Formula  Symmetry  System  Method  Remark  Result
K2Mg2AsP  P21/m, no. 11  2/2 superlattice  rMGGAC  -  effective mass of electrons 0.27 m₀
Ca2ZnNi2  Immm, no. 71  +1.6% equibiaxial strain in (100)  OFR2  -  mean atomic volume 19 Å³ per atom
In2AlN3  P-3m1, no. 164  -1.6% equibiaxial strain in (0001)  r²SCAN0  -  calculated minimum direct band gap 3.472 eV
Hg3S2Se  P-4m2, no. 115  -  r2SCAN  -  formation energy from the elements -0.2 eV atom⁻¹
Zr2PtSi2  P4/mbm  -  mBEEF  -  DOS near EF (about ±0.2 eV) 0.443 states/eV per atom
AgSiP  R3m, no. 160  -  PBEsol  -  formation energy from the elements 0.0 eV atom⁻¹
Sb2AsP9  P1, no. 1  -  LDA  -  DOS near EF (about ±0.4 eV) 0.220 states/eV per atom
Mo2InGaO6  Pm, no. 6  -  PBEsol  -  DOS near EF (about ±0.4 eV) 0.370 states/eV per atom; VRH shear modulus G 31.18 GPa; Hill-averaged Young's modulus 83.39 GPa; highest phonon frequency at q = 0 for the cell used in the calculation 688.8 1/cm; maximum atom-resolved spin moment 1.308 μB; Poisson's ratio νH in the Hill approximation 0.337
PNbO4  I41/a, no. 88  -  r²SCAN+rVV10  -  formation energy from the elements -2.2 eV atom⁻¹
WMo2SSe5  Cm  -  r²SCAN+rVV10  doubtful  effective mass of electrons 0.62 m₀
Pb3STeSe  Cmcm, no. 63  -  optB86b-vdW  -  mean atomic volume 30 Å³ per atom
Hf2TiCoV4Ge4  Amm2, no. 38  -  r2SCAN  -  formation energy from the elements -0.4 eV atom⁻¹